half-Heusler BiRhZr
functional: BLYP
stiffness matrix element C44: 43.62 GPa
Poisson's ratio (Voigt–Reuss–Hill average): 0.323
polycrystalline longitudinal elastic wave velocity vl: 4.240 km s⁻¹
S-wave velocity of the polycrystalline material: 2.171 km s⁻¹
Debye temperature from elastic wave velocities: 252.1 K